DFT results

a single H substituting for one O in amorphous In–Sn oxide of composition In:Sn = 5:1 (7 sampled sites that can trap electrons, Fermi level at the conduction band minimum) was studied in HISS (remark: a learned potential made the glass; not checked against measurements), where its sites stable in the +1 charge state, as a share of all sites equals 100 %.
Within HSE06 (relaxed in HSE06), an O vacancy holding one H in amorphous Al-Sn-Zn oxide (Al:Sn:Zn = 1:2:4) (6 sampled sites that can trap electrons, Fermi level at the conduction band minimum) (remark: a learned potential made the glass; not checked against measurements) is found to have a sites stable in the +1 charge state, as a share of all sites of 83 % and a sites stable in the -1 charge state, as a share of all sites of 17 %.
Within HSE06 hybrid DFT, interstitial H in amorphous In-Hf-Zn oxide (In:Hf:Zn = 3:1:2) (18 sampled sites that can trap electrons, Fermi level at the conduction band minimum) (remark: a learned potential made the glass; not checked against measurements) is found to have a sites stable in the +1 charge state, as a share of all sites of 100 %.
Within r2SCAN meta-GGA, an O vacancy holding one H in amorphous In-Sn-Zn oxide (In:Sn:Zn = 3:1:2) (12 sampled sites that can trap electrons, Fermi level at the conduction band minimum) (remark: a learned potential made the glass; not checked against measurements) is found to have a sites stable in the +1 charge state, as a share of all sites of 100 %.